Calculated properties

orthorhombic AgBi3O4Cl2 (space group Amm2); r2SCAN meta-GGA; mean Bader effective charge Q_B of Ag: 0.68 e; mean Bader effective charge Q_B of Bi: 1.89 e; mean Bader effective charge Q_B of O: -1.22 e; mean Bader effective charge Q_B of Cl: -0.75 e
orthorhombic H2SeO4 (space group P212121); r²SCAN+rVV10; mean Bader effective charge Q_B of H: 0.67 e; mean Bader effective charge Q_B of Se: 2.97 e; mean Bader effective charge Q_B of O: -1.08 e
orthorhombic Si3O2Cl8 (space group Pnma); r²SCAN+rVV10; mean Bader effective charge Q_B of Si: 3.15 e; mean Bader effective charge Q_B of O: -1.68 e; mean Bader effective charge Q_B of Cl: -0.76 e
rhombohedral Ba2La2CoTe2O12 (space group R-3); r²SCAN+U; mean Bader effective charge Q_B of Ba: 1.63 e; mean Bader effective charge Q_B of La: 2.20 e; mean Bader effective charge Q_B of Co: 1.44 e; mean Bader effective charge Q_B of Te: 3.39 e; mean Bader effective charge Q_B of O: -1.32 e
PtCu2Au3 (space group C2/m); r2SCAN meta-GGA; mean Bader effective charge Q_B of Pt: -0.41 e; mean Bader effective charge Q_B of Cu: 0.36 e; mean Bader effective charge Q_B of Au: -0.10 e
orthorhombic Ta3Mo2Ir (space group Cmmm); r2SCAN meta-GGA; mean Bader effective charge Q_B of Ta: 0.93 e; mean Bader effective charge Q_B of Mo: -0.50 e; mean Bader effective charge Q_B of Ir: -1.79 e
tetragonal Zn5In2Te8 (space group I-4m2); r²SCAN+rVV10; mean Bader effective charge Q_B of Zn: 0.58 e; mean Bader effective charge Q_B of In: 0.82 e; mean Bader effective charge Q_B of Te: -0.57 e
hexagonal Pd2ZrSb (space group P63/mmc); r2SCAN meta-GGA; mean Bader effective charge Q_B of Pd: -0.86 e; mean Bader effective charge Q_B of Zr: 1.74 e; mean Bader effective charge Q_B of Sb: -0.03 e
monoclinic Ba2Sr5Ca3 (space group C2/m); r2SCAN meta-GGA; mean Bader effective charge Q_B of Ba: 0.35 e; mean Bader effective charge Q_B of Sr: 0.23 e; mean Bader effective charge Q_B of Ca: -0.48 e
tetragonal CaBi2Sb (space group P4/mmm); r²SCAN+rVV10; mean Bader effective charge Q_B of Ca: 1.38 e; mean Bader effective charge Q_B of Bi: -0.32 e; mean Bader effective charge Q_B of Sb: -0.73 e
Mg3CrN3 (space group P63/mmc); r2SCAN meta-GGA; mean Bader effective charge Q_B of Mg: 1.68 e; mean Bader effective charge Q_B of Cr: 0.82 e; mean Bader effective charge Q_B of N: -1.95 e
C24H22Cu2I2N4 (space group P-1); r²SCAN+rVV10; mean Bader effective charge Q_B of N: -1.32 e; mean Bader effective charge Q_B of H: 0.06 e; mean Bader effective charge Q_B of Cu: 0.44 e; mean Bader effective charge Q_B of C: 0.16 e; mean Bader effective charge Q_B of I: -0.46 e